DFT results

Formula	Symmetry	System	Method	C–Si bond distance (shortest at the defect center) in a 64-site supercell [Å]	Total spin moment m_spin [Bohr magnetons]
diamond cubic silicon	Fd-3m, no. 227	C interstitial (C_i), charge +1, C2v symmetry	DFT-r2SCAN	1.766	1